First-principles data

According to r2SCAN+rVV10, As3 Ca6 P1 (P21/c) has a nearest neighbours (Ca–P) of 2.76 Å and a nearest neighbours (Ca–As) of 2.83 Å. At the r2SCAN level, Mg1 Pt2 Sc3 (P4/mmm) shows a nearest neighbours (Sc–Pt) of 2.82 Å and a nearest neighbours (Sc–Mg) of 3.08 Å. According to r2SCAN+rVV10, C7H11NO5 (P-1) has a nearest neighbours (H–O) of 0.98 Å, a nearest neighbours (C–H) of 1.08 Å, a nearest neighbours (C–O) of 1.24 Å and a nearest neighbours (C–N) of 1.34 Å. At the r2SCAN+U level, Cu3 Fe4 Gd1 O12 (Im-3) shows a nearest neighbours (Cu–O) of 1.87 Å, a nearest neighbours (Fe–O) of 1.99 Å and a nearest neighbours (Gd–O) of 2.59 Å. At the r2SCAN+rVV10 level, Ra6 S5 (C2/m) shows a nearest neighbours (Ra–S) of 3.28 Å. At the r2SCAN+rVV10 level, C10H10F6N2O4 (P21/c) shows a nearest neighbours (H–N) of 1.04 Å, a nearest neighbours (C–H) of 1.08 Å, a nearest neighbours (C–O) of 1.24 Å, a nearest neighbours (C–F) of 1.34 Å and a nearest neighbours (C–C) of 1.39 Å. According to r2SCAN, La2 Mg6 Sc1 (P6/mmm) has a nearest neighbours (Mg–Mg) of 2.95 Å, a nearest neighbours (La–La) of 3.30 Å and a nearest neighbours (Sc–Sc) of 3.30 Å. At the r2SCAN+rVV10 level, As1 Bi2 La6 Te3 (C2/m) shows a nearest neighbours (La–As) of 3.05 Å, a nearest neighbours (La–Bi) of 3.23 Å and a nearest neighbours (La–Te) of 3.23 Å. At the r2SCAN+U level, Cs2 I8 Tl1 U1 (P-1) shows a nearest neighbours (U–I) of 2.94 Å, a nearest neighbours (Tl–I) of 3.36 Å and a nearest neighbours (Cs–I) of 3.75 Å. According to r2SCAN, Bi1 F6 Hg1 Rb1 (P312) has a nearest neighbours (Bi–F) of 2.27 Å, a nearest neighbours (Hg–F) of 2.32 Å and a nearest neighbours (Rb–F) of 2.85 Å. According to r2SCAN, Ba1 In2 Li2 Sn2 (R-3m) has a nearest neighbours (Li–In) of 2.92 Å, a nearest neighbours (In–Sn) of 2.95 Å and a nearest neighbours (Ba–Sn) of 3.55 Å. According to r2SCAN, Sc8AgTe3 (Pm) has a nearest neighbours (Sc–Ag) of 2.82 Å and a nearest neighbours (Sc–Te) of 2.86 Å. At the r2SCAN level, Ga1 Hf1 Pt6 (P4/mmm) shows a nearest neighbours (Pt–Ga) of 2.78 Å, a nearest neighbours (Pt–Pt) of 2.78 Å and a nearest neighbours (Hf–Pt) of 2.81 Å. According to r2SCAN+rVV10, C12 Cl10 S2 (C2/c) has a nearest neighbours (C–C) of 1.40 Å, a nearest neighbours (C–Cl) of 1.71 Å and a nearest neighbours (C–S) of 1.77 Å. According to r2SCAN+rVV10, Ba2NiPaS5 (Cmc21) has a nearest neighbours (Ni–S) of 2.28 Å, a nearest neighbours (Pa–S) of 2.60 Å and a nearest neighbours (Ba–S) of 3.01 Å. At the r2SCAN level, CaPd2CuAs (P4/nmm) shows a nearest neighbours (Cu–As) of 2.29 Å, a nearest neighbours (Pd–As) of 2.49 Å and a nearest neighbours (Ca–Cu) of 3.11 Å.